DFT results

| Compound | Symmetry | Case | Functional | Remark | Algebraically smallest eigenvalue of Pij, the elastic dipole tensor, in the 0 charge state (positive if the crystal expands) [eV] | Median of the three elastic dipole tensor eigenvalues for the defect with charge 0 (positive when the crystal tends to expand) [eV] | Largest eigenvalue of the defect force-dipole tensor at charge 0 (positive when the defect expands the lattice) [eV] |
|---|---|---|---|---|---|---|---|
| quartz (SiO2) | P3221 | tin on the silicon site adjacent to a hydrogen interstitial, most stable configuration of each charge state | HSE06 | the supercell may bias an open shell's anisotropy; not checked against measurements | 3.6 | 5.5 | 10.6 |